Computed values

Crystal; Case; Theory; Remark; Most stable defect charge state with the Fermi energy at the valence-band maximum of Si0.5Ge0.5 [e]; Equilibrium charge state with E_F at the conduction band edge of Si0.5Ge0.5 [e]
interstitial hydrogen near the interface of SiO2 with Si0.5Ge0.5(001) pseudomorphically strained to Si; 5.6 Å inside a-SiO2 from interface 1, coordinated by 1 O (q = +1) or 1 Si (q = -1); DFT-HSE06; "one site in one model; shallow levels aren't counted; its depth differs with its charge"; 1; -1
Ge vacancy close to the interface of a Si0.5Ge0.5 epilayer pseudomorphically strained to Si(001); 7.8 Å into Si0.5Ge0.5 from interface 1, local environment 2 Ge + 2 Si; DFT-HSE06; "one site in one model; shallow levels aren't counted; a nearby site is lower; a lower state of another sort isn't counted"; 0.00; -2